Calculated properties

| crystal | case | functional | remark | average defect-induced change in the initial-state O 1s binding energy of the same atoms [eV] |
|---|---|---|---|---|
| amorphous InGaZnO_x (In/Ga/Zn molar ratio 1/4/1) | 12 non-hydroxyl O atoms (those within 4 Å of the defect) at interstitial H (charge -1; as a hydroxyl; nearest metals Ga at 2.4 Å, In at 2.7 Å, Ga at 3.0 Å, Ga at 3.3 Å and Ga at 3.4 Å) | r2SCAN | not checked against measurements; a learned potential made the glass; metals trap two of the electrons, and in HSE06 such forms are almost never as stable as charge +1; includes a lasting rearrangement of the glass; without the cell's charged background, about 0.2 eV higher per unit of positive charge | 0.29 |
| amorphous GaZnO_x (Ga/Zn = 2/1) | 17 non-hydroxyl O atoms (those within 4 Å of the defect) at an O vacancy holding two H (charge +2; as one H on metal and a hydroxyl; the missing O was bonded to 2 Ga and 2 Zn; nearest metals Ga at 1.9 Å, Zn at 1.9 Å, Ga at 2.4 Å, Zn at 2.5 Å and Zn at 3.3 Å) | r2SCAN | not checked against measurements; a learned potential made the glass; without the cell's charged background, about 0.2 eV higher per unit of positive charge | 0.12 |
| amorphous In-Zn oxide (In:Zn = 5:1) | 14 non-hydroxyl O atoms (those within 4 Å of the defect) at interstitial H (charge -1; as a hydroxyl; nearest metals Zn at 2.4 Å, In at 2.6 Å, In at 2.6 Å, In at 2.7 Å and In at 2.9 Å) | r2SCAN | not checked against measurements; a learned potential made the glass; metals trap two of the electrons, and in HSE06 such forms are almost never as stable as charge +1; includes a lasting rearrangement of the glass; without the cell's charged background, about 0.2 eV higher per unit of positive charge | -0.03 |
| amorphous In-Ga-Zn oxide (In:Ga:Zn = 4:1:1) | 19 O atoms (those within 4 Å of the defect) at an O vacancy with one H 3.2 Å away (charge -1; as H on metal; the missing O was bonded to 2 In, 1 Ga and 1 Zn; the metals nearest to the vacant site are Ga at 1.5 Å, In at 1.9 Å, In at 2.1 Å, Ga at 3.7 Å and In at 3.8 Å) | r2SCAN | not checked against measurements; a learned potential made the glass; it may ionize in a larger cell; metals trap two of the electrons, and in HSE06 such forms are almost never as stable as charge +1; includes a lasting rearrangement of the glass; without the cell's charged background, about 0.2 eV higher per unit of positive charge | -0.05 |
| amorphous InGaZnO_x (In/Ga/Zn molar ratio 3/1/1) | 12 O atoms (those within 4 Å of the defect) at interstitial H (charge -1; as H on metal; nearest metals In at 1.9 Å, In at 2.0 Å, Zn at 2.7 Å, Ga at 2.9 Å and In at 3.4 Å) | r2SCAN | not checked against measurements; a learned potential made the glass; usually not the lowest form at this charge; without the cell's charged background, about 0.2 eV higher per unit of positive charge | -0.06 |
| amorphous InGaO_x (In/Ga = 1/1) | 19 O atoms (those within 4 Å of the defect) at an O vacancy with one H 3.4 Å away (charge -1; as H on metal; the missing O was bonded to 3 In and 1 Ga; the metals nearest to the vacant site are In at 1.5 Å, In at 2.0 Å, Ga at 2.2 Å, In at 3.3 Å and Ga at 3.6 Å) | r2SCAN | not checked against measurements; a learned potential made the glass; metals trap two of the electrons, and in HSE06 such forms are almost never as stable as charge +1; without the cell's charged background, about 0.2 eV higher per unit of positive charge | -0.07 |
| amorphous GaZnO_x (Ga/Zn = 5/1) | 12 O atoms (those within 4 Å of the defect) at interstitial H (charge -1; as H on metal; nearest metals Zn at 1.7 Å, Ga at 1.7 Å, Ga at 2.6 Å, Ga at 2.6 Å and Ga at 3.3 Å) | r2SCAN | not checked against measurements; a learned potential made the glass; usually not the lowest form at this charge; without the cell's charged background, about 0.2 eV higher per unit of positive charge | -0.17 |
| amorphous In-Ga-Zn oxide (In:Ga:Zn = 1:3:2) | 11 O atoms (those within 4 Å of the defect) at an O vacancy (charge 0; the missing O was bonded to 3 Ga; nearest metals Ga at 1.6 Å, Ga at 2.5 Å, Zn at 2.6 Å, Ga at 2.6 Å and Ga at 3.3 Å) | r2SCAN | not checked against measurements; a learned potential made the glass | -0.05 |